Within r2SCAN+U+rVV10, Mn(OH)Br in P63mc, No. 186 is found to have an electron DOS mass mde of 0.36 m_0, a CB effective density of states at room temperature of 5.4e+18 cm⁻³, a gap to the next-higher conduction band in the same spin channel of 1.35 eV, an effective mass (holes) of 2.1 m_0, a hole DOS mass mdh of 4.8 m_0 and a Nv at room temperature of 2.6e+20 cm⁻³.